Calculated properties

Crystal, Symmetry, System, Theory, Remark, Result
F_O in amorphous In-Ga-Zn-O (In:Ga:Zn = 3:1:2), -, -, HISS, "a learned potential made the glass; not checked against measurements; the sites that gave a value needn't be typical; some of the neutral vacancies are shallow in r2SCAN, and may ionise in a larger cell", "standard deviation over sites of the Fermi level, counted upwards from the conduction band minimum, at which the ion takes two electrons and parts into a neutral O vacancy and a distant ion (charge +1) 0.32 eV"
gaseous HCOOMe, -, name: methyl formate, binary-encounter-Bethe (BEB) theory on G0W0 levels//ωB97X-D3(BJ), not checked against measurements, electron energy at the peak of the ionization cross section 89 eV
monoclinic HfO2, P21/c, "Sn on Hf's site next to interstitial H, net spin 1 μB at charge -2 and 0 μB at charge -3", r²SCAN, one charge is never the lowest (negative U); the pair isn't bound at some charges; the host also self-traps holes; such energies were too low in their lab check, vertical emission energy if radiative (hole capture at charge -3) 2.50 eV
amorphous In-Ga-Zn oxide (In:Ga:Zn = 10:1:1), -, "In atom (bonded to 5 O; 2.89 Å from the defect) (the lower in shift of 2 such) at interstitial H (charge -1; as H on metal; nearest metals In at 1.8 Å, Ga at 2.3 Å, In at 2.9 Å, In at 2.9 Å and In at 3.7 Å)", r²SCAN, "not checked against measurements; a learned potential made the glass; usually not the lowest form at this charge; without the cell's charged background, about 0.2 eV higher per unit of positive charge; with the core hole its sign may differ", initial-state In 1s binding-energy shift (relative to its element's mean in the defect-free film) 0.13 eV; initial-state In 1s binding-energy shift (relative to the same atom without the defect) -0.22 eV
atomic Cl adsorbed on Al/Cu-terminated θ-CuAl2(101), -, -, r2SCAN+rVV10//rev-vdW-DF2, the same calculation in rev-vdW-DF2 missed its lab check, adsorption energy (negative if bound) -3.99 eV; formation energy (against HCl(g) and H2(g)) -1.72 eV
"the aqueous conversion of [Zr(C6H10NO4)(OH)(H2O)2] (capped octahedral, singlet, ligand bound by 2 alcohol O, 1 amine N and 1 carboxyl O) to [Zr(C6H11NO4)(OH)2(H2O)] (pentagonal bipyramidal, singlet, ligand bound by 1 alcohol O, 1 alcohol OH, 1 amine N and 1 carboxyl O, protonated at coordinated alcohol O)", -, "balanced by liquid water; ligand, in any protonation state: bicinate", LC-ωPBE-D3(BJ)/SMD//B3LYP-D4 with no outer waters, not checked against measurements, standard Gibbs energy change at 25 °C 0.0 kJ/mol
amorphous phase of La2Hf2O7, -, "reaction La-O + HF → La-F + H-O of one molecule with one La-O bond, at one 2.28 Å bond picked for a low product, with the attacked La bonded to 7 O, and the leaving O to 3 La at angles of 91° and 147° to the bond, before the molecule comes", r2SCAN+rVV10, a learned potential made the glass, Bader charge of the attacked La 2.12 e; Bader charge of the leaving O -1.35 e
"hydroxylated ZnO(10-10) surface of wurtzite with 3.0 terminal OH, 3.0 bridging OH and 3.0 H2O molecules per nm²", -, "Ga atom (in C2H6Ga; bonded to 2 C, and to 2 O of the surface) of the adsorbed product of the step O-H* + GaMe3 → O-GaMe2* + CH4, areal coverage of 0.75 per square nanometer", HSE06 ΔSCF on r2SCAN+rVV10 geometries, not checked against measurements; the product may have lower forms, core-level Ga 2p3/2 binding-energy shift (relative to Ga bonded to 3 C in gaseous GaMe3) -1.31 eV
(101) surface of α-cristobalite SiO2 with 4.9 Q³ silanols/nm², -, "gain peak (mostly the O-H stretch of hydrogen-bonded OH bonded to Si) in the infrared difference spectrum (after less before, reacting groups only, field normal to the surface, 20 cm-1 line width) of the step Zn-O-H* + Hf(NMe2)4 → Zn-O-Hf(NMe2)3* + HNMe2 (earlier: ZnMe2 binds at O-H and loses Me as CH4, then H2O replaces the grafted group's Me with OH, releasing CH4), lateral cell size 1.6 nm²", r2SCAN+rVV10, not checked against measurements; the product may have lower forms, "infrared intensity gained (per cell, as that of one line of the same height) 820 km/mol"
gas-phase insertion MoHCp(CO)3 + SiCl2 → Mo(SiHCl2)Cp(CO)3, -, -, transition-state theory with Eckart tunneling on ωB97M-V//ωB97X-D3(BJ), this method missed its lab check on rates; may be far slower at low pressure, "log10 of the reaction probability per collision (100 °C, high-pressure limit) -13.0; log10 of the reaction probability per collision (200 °C, high-pressure limit) -11.6; log10 of the reaction probability per collision (300 °C, high-pressure limit) -10.7; log10 of the reaction probability per collision (400 °C, high-pressure limit) -10.0"
a-SiO_x with x = 1.5 (simulation cell: Si44O66), -, "reaction Si-O + NH3 → Si-NH2 + H-O of one molecule with one Si-O bond, averaged over 3 representative bonds", rev-vdW-DF2 on r2SCAN+rVV10 geometries, "barely checked against measurements; the glass is a bond-switching model; probably about 0.2 eV too low, to judge by coupled cluster on molecules", transition-state energy (relative to the free gas and the empty glass) 1.75 eV
(110) facet of CuCl, -, "reaction Cu* + Cl* + CH3OH(g) → Cu(OCH3)* + HCl(g) at a top Cu atom (originally bonded to 3 Cl), lateral cell area of 1.60 nm²", rev-vdW-DF2//r2SCAN+rVV10, "not checked against measurements; the whole slab distorted, so it may not be the real surface", reaction energy of the ligand's uptake 0.85 eV
diamond (Fd-3m) with Tl on 1.56% of the C sites (2.8×10²¹ cm⁻³), -, "periodic array of neutral dopants, at the undoped r2SCAN lattice, no spin-orbit coupling", HSE06 on r2SCAN geometries, not checked against measurements; the valence band edge is ill-defined, shift on doping of the lowest level into which the valence band edge splits (majority spin) -0.715 eV; spectral weight of the lowest level into which the valence band edge splits (majority spin) 62 %; shift on doping of the second-lowest level into which the valence band edge splits (majority spin) 1.225 eV; spectral weight of the second-lowest level into which the valence band edge splits (majority spin) 32 %
a-Al2O3 on a-In3GaZn2O8, -, O atom (bonded to 1 H at 1.02 Å and 2 Al at 1.75 to 1.81 Å; bonded to the added H; 3.6 Å into the amorphous Al2O3 from the interface) at interstitial H (charge +1; 4.1 Å into the amorphous Al2O3 from the interface) in a stack, r2SCAN ΔSCF on HSE06 geometries, atoms' shifts narrowly missed their lab check; one small model of the interface; includes a wider rearrangement of the stack, core-level O 1s binding-energy shift (relative to the mean line inside the amorphous Al2O3 without the defect) 1.35 eV
"GaN(10-10):NH2,H (one NH2 per top Ga, one H per top N) with 6.1 NH2 nm⁻² → Br", -, lateral cell area of 0.99 nm², r2SCAN+rVV10, from a provisional projection, mean ICOHP of the intact back bonds to N before the modification (surface Ga bonded to 1 Br of the added atoms) -5.46 eV; mean ICOHP of the intact back bonds to N after the modification (surface Ga bonded to 1 Br of the added atoms) -5.43 eV
Pca2_1 HfO2 (100) slab in vacuum (6 cation layers), -, "polarization along c, 1×2 supercell of 51 Å², unpassivated, 1 Mg on Hf sites plus 1 V_O, dopants in the central layers", LDA on r2SCAN+rVV10 geometries, not checked against measurements; the doped film is only metastable; includes a rearrangement of a face, solution energy (taking up rock-salt MgO and giving off monoclinic HfO2) 1.533 eV per Mg; magnitude of the change on doping in the vacuum-level step 0.20 eV